compound  symmetry  case  functional  remark  net magnetic moment μ [μ_B/atom]
VSn2S3Se3  P3m1  -3% biaxial strain in the (0001) plane, other dimensions held  DFT (LDA)  -  0.10
rhombohedral ZnMnSeTe  R$\bar{3}$m  -  DFT-PBE  -  1.18
monoclinic H$_2$MnO$_2$  C2/m  under uniaxial strain of +2% in the [100] direction, other dimensions fixed  LAK  -  0.00
tetragonal HfTi$_2$VO$_8$  P$\bar{4}$m2  biaxial ε$_∥$ = +3.6%, (001) plane  LAK  -  0.08
orthorhombic CoNiSi$_2$  Pmm2  shear strain of +1.5% between the [001] and [010] directions  DFT-PBEsol  -  0.07
B2 MnAu  -  biaxial ε$_∥$ = -1.5%, (111) plane  DFT-PBEsol  -  0.00
tetragonal Sr$_3$CaMn$_2$O$_8$  P4mm  -  DFT-r2SCAN  -  0.00
rhombohedral CoMn  R$\bar{3}$m  shear strain of +1.2% between the [11$\bar{2}$0] and [0001] directions  LDA (VWN)  doubtful  0.00
NaPVO4  C2/c  -  PBE+U  -  0.00
monoclinic WMnB$_8$  P2/m  -  DFT (LDA)  -  0.05
cubic CoNi$_3$V$_8$  Pm$\bar{3}$m  -  PW91  -  0.00
monoclinic V$_4$CdO$_8$  C2/m  -  DFT-r2SCAN  -  0.15
monoclinic Ir$_2$Co$_5$Ni  C2/m  under uniaxial strain of +1.6% in the [100] direction, other dimensions fixed  DFT-PBEsol  -  1.14
orthorhombic NbMoO$_5$  Amm2  -  DFT-PBEsol  -  0.08
tetragonal MnPdCo$_2$  P4mm  -  DFT (LDA)  -  1.68
monoclinic Na$_2$CuF$_4$  P2$_1$/c  -  DFT-PBE  -  0.14